Simulation summary

[r2SCAN meta-GGA] Pd6PtBi2 (C2/m): n(Pd 4d) per atom summed over filled states = 9.4, mean energy of the filled palladium 4d states measured from the Fermi level = -2.54 eV, n(Pt 5d) per atom summed over filled states = 9.2, mean energy of the filled platinum 5d states measured from the Fermi level = -2.54 eV, n(Bi 6s) per atom summed over filled states = 1.7, mean energy of the filled bismuth 6s states measured from the Fermi level = -11.13 eV
[r2SCAN+rVV10] Ba2 Ce1 S6 Sn1 (P21/c): mean Bader charge on barium atoms = 1.53 e, mean Bader charge on cerium atoms = 1.91 e, mean Bader charge on tin atoms = 1.76 e, mean Bader charge on sulfur atoms = -1.12 e
[r2SCAN meta-GGA] Ag5 Ir1 Mg6 (Immm): unscreened free-electron (Drude) plasma energy = 5.92 eV, minimum unscreened plasma energy over polarizations = 5.41 eV, lowest plasmon excitation energy = 8.99 eV, Q_LSP (−ε′/ε″) at 633 nm = 0.99, solar absorptance αs (opaque) = 22 %, T_lum (film thickness 10 nm) = 27 %
[r2SCAN meta-GGA] F2 H1 Li1 (R-3m): m*_DOS (electrons) = 0.75 m0, effective density of states in the conduction band at 300 K = 1.6e+19 cm^-3, energy difference between the first and second conduction bands = 4.84 eV, hole eff. mass = 4.5 m0, mh* (DOS) = 14 m0, effective density of states in the valence band at 300 K = 1.3e+21 cm^-3
[r2SCAN meta-GGA] Nb4InSiC2 (P-6m2): shear elastic modulus = 95.1 GPa, modulus of elasticity = 244 GPa, Poisson's ratio = 0.28, density = 7.51 g/cc, B = 186 GPa, AU = 0.94
[r2SCAN+rVV10] C6H4N2O4 (P21/c): E(VB) − E(VB−1) = 0.00 eV
[r2SCAN+rVV10] K2 S4 Se5 (P1): effective hole mass along a direction 16 degrees from the crystallographic b axis = 2.4 m0, mh* at 4° from [11−1] = 4.7 m0, hole eff. mass (25° from bc-plane normal) = 38 m0
[r2SCAN meta-GGA] MnNi6Al (P4/mmm): NN Ni–Ni separation = 2.49 Å, shortest Mn–Ni bond length = 2.50 Å, shortest Ni–Al bond length = 2.50 Å
[r2SCAN meta-GGA] Ca2MnAs2 (Ibam): main component Vzz of the EFG tensor at Ca = -1.10 ×10²¹ V/m², Ca-site field-gradient asymmetry parameter = 0.77, Ca NQCC (absolute value) = 1.08 MHz, highest ν_NQR(Ca) = 0.217 MHz, main component Vzz of the EFG tensor at Mn = 1.50 ×10²¹ V/m², Mn-site field-gradient asymmetry parameter = 0.60
[r2SCAN+rVV10] C10H14N2NiO6 (P21): mean Bader charge on nitrogen atoms = -1.22 e, mean Bader charge on hydrogen atoms = 0.26 e, mean Bader charge on nickel atoms = 1.32 e, mean Bader charge on carbon atoms = 0.50 e, mean Bader charge on oxygen atoms = -1.26 e
[r2SCAN meta-GGA] Au4 In3 Si1 (Pmm2): formation energy per atom = -0.11 eV atom⁻¹
[r2SCAN meta-GGA] Ba1 Ge2 Pt1 (Cmcm): main component Vzz of the EFG tensor at Ba = 10.5 ×10²¹ V/m², Ba-site field-gradient asymmetry parameter = 0.87, Ba NQCC (absolute value) = 59.7 MHz, highest ν_NQR(Ba) = 33.4 MHz, main component Vzz of the EFG tensor at Ge = 5.24 ×10²¹ V/m², Ge-site field-gradient asymmetry parameter = 0.34
[r2SCAN meta-GGA] Tb1 Zn3 (Pnma): electronic density of states at the Fermi level N(EF) = 0.43 per eV per atom
[r2SCAN meta-GGA] Chevrel phase NpMo6Se8: electronic density of states at the Fermi level N(EF) = 0.55 per eV per atom
[r2SCAN meta-GGA] KVSe2 (R-3m): average electron effective mass = 3.00 m0
[r2SCAN meta-GGA] Ca3 Ga1 Ge3 (Imm2): interband ε2 averaged over 800–2500 nm = 15
[r2SCAN meta-GGA] S3 Sc4 Se1 (Cmmm): L* (CIELAB colour) = 81, CIE 1976 a* coordinate = -7, b* coordinate in CIELAB colour space = 41, CIELAB chroma C* = 42
[r2SCAN meta-GGA] In1 Mg4 Sn5 (P4/mmm): volume = 24.3 Å3/atom
[r2SCAN meta-GGA] Ga3 Mn1 V12 (Pmmm): main component Vzz of the EFG tensor at Mn = 0.55 ×10²¹ V/m², Mn-site field-gradient asymmetry parameter = 0.64, Mn NQCC (absolute value) = 4.36 MHz, highest ν_NQR(Mn) = 1.22 MHz
[r2SCAN meta-GGA] V3Ru4Ga (Pmmm): unscreened free-electron (Drude) plasma energy = 3.98 eV, minimum unscreened plasma energy over polarizations = 2.36 eV, lowest plasmon excitation energy = 15.53 eV, solar absorptance αs (opaque) = 39 %, T_lum (film thickness 10 nm) = 10 %, width of the hyperbolic region = 0.00 eV
[r2SCAN+rVV10] SrAu2SnSe4 (I222): me*[100] = 0.29 m0, me* along b = 0.46 m0, me*[001] = 0.64 m0
[r2SCAN meta-GGA] P2 Rh4 Y1 (P42/mnm): n(Y 4d) per atom summed over filled states = 2.1, mean energy of the filled yttrium 4d states measured from the Fermi level = -3.30 eV, n(Rh 4d) per atom summed over filled states = 8.2, mean energy of the filled rhodium 4d states measured from the Fermi level = -2.99 eV, n(P 3p) per atom summed over filled states = 3.4, mean energy of the filled phosphorus 3p states measured from the Fermi level = -5.34 eV
[r2SCAN meta-GGA] C1 Ni3 Zn1 (Pm-3m): mean Bader charge on nickel atoms = 0.23 e, mean Bader charge on zinc atoms = 0.35 e, mean Bader charge on carbon atoms = -1.05 e
[r2SCAN meta-GGA] Co1 Ta1 V1 (Imma): average cobalt spin moment with its induced spin polarisation included = 0.85 Bohr magnetons
[r2SCAN+rVV10] C9H9CuNO2S (P-1): me* at 18° from the ab-plane normal = 12 m0
[r2SCAN meta-GGA] La1 Si1 (Cmcm): magnetic polarization J = 0.035 T
[r2SCAN meta-GGA] Ga1 Pt1 Zn1 (P42/mmc): L* (CIELAB colour) = 91, CIE 1976 a* coordinate = -3, b* coordinate in CIELAB colour space = 12, CIELAB chroma C* = 12
[r2SCAN meta-GGA] Al1 Co2 Si1 (P4/mmm): relative change in magnetic moment per unit volumetric strain, (dM/M)/(dV/V) = 1.05, B = 218 GPa
[r2SCAN meta-GGA] SrMg2InSi (I4mm): wavelength at the reflectance minimum = 420 nm, R at the reflectance dip = 46 %
[r2SCAN meta-GGA] B4 O12 Sc3 Y1 (P-1): mh* at 11° from [011] = 2.5 m0, hole eff. mass (11° from bc-plane normal) = 2.6 m0, mh* at 11° from [01−1] = 4.2 m0
[r2SCAN meta-GGA] Ba2 Pt1 Rh3 Sn4 (P-4m2): computed band gap including spin-orbit coupling = 0.00 eV
[r2SCAN meta-GGA] CdBeSe2 (P-4m2): n(Cd 4d) per atom summed over filled states = 10, mean energy of the filled cadmium 4d states measured from the valence band edge = -8.14 eV, n(Se 4p) per atom summed over filled states = 4.8, mean energy of the filled selenium 4p states measured from the valence band edge = -2.56 eV